- CaZn2P2 (P-3m1), +4.5% uniaxial strain along [11-20], other dimensions held: DFT (r2SCAN) computed direct band gap 1.094 eV
- TiNb3C4 (Pm-3m), fixed Nb3CrC4 cell: hybrid DFT (HSE06) density of states within about 0.2 eV of the Fermi energy 0.286 states/eV per atom
- FrPtF6 (R-3m), +2% biaxial strain in the (0001) plane, other dimensions held: vdW-DF-cx density of states within about 0.2 eV of the Fermi energy 1.732 states/eV per atom
- BeAu2Br4 (I-42m): hybrid DFT (HSE06) heat of formation -0.5 eV/atom
- PdSn4 (Ccce), fixed AuSn4 cell: DFT (PBEsol) frequency of the lowest Γ-point optical mode (negative values denote imaginary frequencies) 41.28 1/cm
- CaMg3SnN4 (Cm): hybrid DFT (HSE06) computed direct band gap 2.027 eV
- Hf3NbRu2Zn2 (I4mm): DFT (LDA) density of states within about 0.4 eV of the Fermi energy 0.713 states/eV per atom
- As2O3 (P31c), at p = 10 GPa: DFT (r2SCAN) (remark: doubtful: two programs disagree under PBEsol) birefringence (n_e − n_o) 0.197; vs experiment: As2O3 (claudetite, P21/c) at ambient pressure: size of the birefringence = 0.14 (greatest minus least index)
- HfNbCr4 (F-43m): DFT (PBEsol) heat of formation -0.1 eV/atom
- TiMoRu2 (Cmcm): DFT (PBEsol) V/N 14 Å³ per atom
- SrScIr4 (F-43m): DFT (PBEsol) bulk modulus B_0 200 GPa
- Y3As2Bi (P-3m1): DFT (PBEsol) frequency of the lowest Γ-point optical mode (negative values denote imaginary frequencies) 83.78 1/cm